First-principles data

La6P2Te3S [C2/m]
functional: r²SCAN+rVV10
CIE L*: 52
CIE 1976 a* coordinate: -9
CIELAB b*: -7
C*: 12

La3B2N3 [P2/m]
functional: r2SCAN
CIE L*: 63
CIE 1976 a* coordinate: 0.00
CIELAB b*: 7
C*: 7

Y10Ge3Bi3 [P-62m]
functional: r2SCAN
CIE L*: 71
CIE 1976 a* coordinate: 5
CIELAB b*: -2
C*: 5

intermetallic ZrInSn2 [P4/mmm]
functional: r2SCAN
CIE L*: 84
CIE 1976 a* coordinate: 0.00
CIELAB b*: 7
C*: 7

intermetallic TaPt2Cu2 [C2/m]
functional: r2SCAN
CIE L*: 79
CIE 1976 a* coordinate: 0.00
CIELAB b*: 2
C*: 2

Mn2RuN (manganese ruthenium nitride) [R3m]
functional: r2SCAN
CIE L*: 81
CIE 1976 a* coordinate: 0.00
CIELAB b*: 0.00
C*: 1

Sc6GeS4 [Cmcm]
functional: r2SCAN
CIE L*: 70
CIE 1976 a* coordinate: 12
CIELAB b*: 3
C*: 12

HfZr2TiN4 [P2/m]
functional: r2SCAN
CIE L*: 93
CIE 1976 a* coordinate: -3
CIELAB b*: 18
C*: 18

U3Si2C2 [I4/mmm]
functional: r2SCAN
CIE L*: 78
CIE 1976 a* coordinate: -1
CIELAB b*: 6
C*: 7

intermetallic CaRhAg [Imma]
functional: r2SCAN
CIE L*: 80
CIE 1976 a* coordinate: 1
CIELAB b*: 1
C*: 1

intermetallic Sc3Ag2Zn [P-3m1]
functional: r2SCAN
CIE L*: 69
CIE 1976 a* coordinate: 5
CIELAB b*: -2
C*: 5

intermetallic Ti6SnBi [Pm-3]
functional: r2SCAN
CIE L*: 78
CIE 1976 a* coordinate: 2
CIELAB b*: 6
C*: 6

intermetallic Sr2RhIr [Amm2]
functional: r2SCAN
CIE L*: 71
CIE 1976 a* coordinate: 1
CIELAB b*: 1
C*: 1

BaAu3Al2 [Cmcm]
functional: r2SCAN
CIE L*: 76
CIE 1976 a* coordinate: 1
CIELAB b*: 2
C*: 2

ScNb4S8 (scandium niobium sulfide) [P63/mmc]
functional: r2SCAN
CIE L*: 66
CIE 1976 a* coordinate: 4
CIELAB b*: -1
C*: 4

Sc5SiO5 [C2/m]
functional: r2SCAN
CIE L*: 55
CIE 1976 a* coordinate: 2
CIELAB b*: -7
C*: 7